hydroxylated (-111) face of monoclinic-phase HfO2 bearing 2.3 terminal and 2.3 bridging OH groups per square nanometer, surface Hf atom (bonded to 6 O, and to N of the adsorbate; 1.8 Å below the adsorbate-free surface's top heavy atom; one of 2 alike) beside the adsorbed product of the step O-Hf(C5H5)(NMe2)2* + O → O-Hf(C5H5)(NMe2)(NMeCH2)* + OH (earlier: HfCp(NMe2)3 binds at O-H and loses NMe2 as HNMe2), θ = 0.76 nm⁻² by r2SCAN ΔSCF on r2SCAN+rVV10 geometries (remark: its lab check passed, but had no case like this; its calibration, in a metal, may not carry over; the product may have lower forms; less sure for a transition metal in a compound) => core-level Hf 4f7/2 binding energy (from the vacuum level of the adsorbate-free surface, calibrated to one measured line) 21.27 eV